Calculated properties

Nd1 Se2 Tl1 (R3̄m) was studied in DFT-r2SCAN (remark: 4f levels left out), where its theoretical band gap Eg equals 1.5 eV.
Cu2 Ge1 S2 Se2 Sr1 (P3₁21) was studied in DFT-r2SCAN, where its theoretical band gap Eg equals 1.2 eV.
H2 Se4 Zn3 (Fdd2) was studied in DFT-HSE06, where its theoretical band gap Eg equals 3.0 eV.
Br8 Pb1 Rb6 (R3̄) was studied in DFT-HSE06, where its theoretical band gap Eg equals 4.9 eV.
Ac1 O4 V1 (I4₁/amd) was studied in DFT-HSE06, where its theoretical band gap Eg equals 4.7 eV.
Within DFT-HSE06, Ba4MgTeO8 (Cmmm) is found to have a theoretical band gap Eg of 3.9 eV.
La1 N1 O5 Si1 Y2 (Cmc2₁) was studied in DFT-HSE06, where its theoretical band gap Eg equals 4.9 eV.
Within HSE06 with spin-orbit coupling, Be1 Te2 Zn1 (R3m) is found to have a theoretical band gap Eg of 2.3 eV.
Within DFT-HSE06, H1 O3 P1 Sn1 (P1̄) is found to have a theoretical band gap Eg of 4.3 eV.
Al7 Fe1 Nb8 O32 (Pm) was studied in DFT-HSE06, where its theoretical band gap Eg equals 4.0 eV.
Within DFT-r2SCAN, Cu1 Mo8 Na15 O32 (R3̄m) is found to have a theoretical band gap Eg of 1.9 eV.
Within r2SCAN+rVV10, As2 Ge1 O7 (P1̄) is found to have a theoretical band gap Eg of 3.5 eV.
Hg5 La2 Sn3 (Cmmm) was studied in DFT-r2SCAN, where its theoretical band gap Eg equals 0.0 eV.
La5Ge2Te2 (Cmce) was studied in DFT-HSE06, where its theoretical band gap Eg equals 0.0 eV.
Be2 Ge1 P4 Sn1 (I4̄) was studied in DFT-r2SCAN, where its theoretical band gap Eg equals 1.2 eV.
Ag1 K2 S4 Sb1 (I4̄) was studied in r2SCAN+rVV10, where its theoretical band gap Eg equals 1.6 eV.
Within DFT-HSE06, AgBe4SbO7 (P63mc) is found to have a theoretical band gap Eg of 4.3 eV.
Cu2BeHfTe4 (I-4) (no spin) was studied in DFT-HSE06, where its theoretical band gap Eg equals 1.6 eV.
Al1 Cs1 O8 W2 (R3̄m) was studied in DD-r2SCANH with spin-orbit coupling, where its theoretical band gap Eg equals 8.2 eV.
Within r2SCAN+rVV10, Cu2 K1 P1 Se4 (P3₁21) is found to have a theoretical band gap Eg of 1.2 eV.
AgCl (P63/mmc) was studied in rev-vdW-DF2, where its theoretical band gap Eg equals 1.2 eV. Experimentally, AgCl (Fm-3m) has a band gap of 3.2 eV (298 K).
Be1 Mg1 Se2 (I4̄2d) was studied in DFT-HSE06, where its theoretical band gap Eg equals 3.6 eV.
ThPt3 (Pm-3m) was studied in DFT-r2SCAN, where its theoretical band gap Eg equals 0.0 eV.
Within DFT-HSE06, Be17 O29 Sr12 (F4̄3m) is found to have a theoretical band gap Eg of 4.8 eV.